## dissociation step *Mo(CO)2 → *Mo(CO) + *CO on N/Mo(110) with 10.7 N atoms per nm² already on the surface, surface cell area 1.12 nm²
harmonic transition-state theory on r²SCAN+rVV10//rev-vdW-DF2 results
remark: the same calculation in rev-vdW-DF2 missed its lab check on clean surfaces' barriers; the surface itself rearranges; the layer has a lower arrangement that the search missed; the barrier may be too high, as the path starts above the reactants' lowest state; the layer rearranges into a higher form than its reference, and a lower one may exist
log10 of the forward rate constant in s⁻¹ (200 °C): -6.9
log10 of the forward rate constant in s⁻¹ (300 °C): -3.5
log10 of the forward rate constant in s⁻¹ (400 °C): -1.1
log10 of the backward rate constant in s⁻¹ (300 °C, per site at unit coverages): -6.6

## reaction Ru(tmm)(CO)3* + O* → Ru(CH2C(CH)CH2)(CO)3* + OH* on Ru(0001) precovered with 10.1 O per nm², 1.59 nm² cell, tmm: trimethylenemethane
harmonic transition-state theory on RPBE//rev-vdW-DF2 results
remark: may be too fast, as any rise to the separated fragments isn't counted
log10 of the forward rate constant in s⁻¹ (200 °C, per site at unit coverages): -5.9
log10 of the forward rate constant in s⁻¹ (300 °C, per site at unit coverages): -2.7
log10 of the forward rate constant in s⁻¹ (400 °C, per site at unit coverages): -0.4